Calculated properties

At the r2SCAN level, ScSb on GaN(000-1) shows an interfacial energy of 0.39 J/m². According to r2SCAN, ZnO(000-1) with a LaIr5 overlayer has an interfacial energy of -0.67 J/m². According to r2SCAN, Ru2B3 on 6H-SiC(0001) has an interfacial energy of 1.05 J/m². According to r2SCAN, O-terminated diamond(001) with a PtIn2 overlayer has an interfacial energy of -1.23 J/m². According to r2SCAN, GaN(10-10) with a Pd2As overlayer has an interfacial energy of 1.50 J/m². According to r2SCAN, Ge(111) with a CuGa2 overlayer has an interfacial energy of 0.64 J/m². According to r2SCAN, Si(111) with a Zr3In overlayer has an interfacial energy of -0.49 J/m². According to r2SCAN, GaN(0001) with a ZrNi2Ga overlayer has an interfacial energy of 0.93 J/m². According to r2SCAN, CoSi on 4H-SiC(0001) has an interfacial energy of 2.09 J/m². At the r2SCAN level, N-terminated diamond(001) with a Re overlayer shows an interfacial energy of 3.61 J/m². According to r2SCAN, Si(111) with a CoSi2 overlayer, with C segregated at the interface has an interfacial energy of 1.15 J/m². According to r2SCAN, HfZn2 on InAs(001) has an interfacial energy of 0.29 J/m².